## AlCaGeF (P4/nmm)
r2SCAN shifted to the HSE06 gap results
computed absorption threshold measured from the band-gap energy: 1.29 eV
direct absorption onset at α = 10 μm⁻¹: 2.68 eV
linear absorption coefficient (direct transitions, 589 nm): 3.4 per μm
theoretical maximum power conversion efficiency of a 0.5 μm thick solar cell from direct absorption: 1.3 %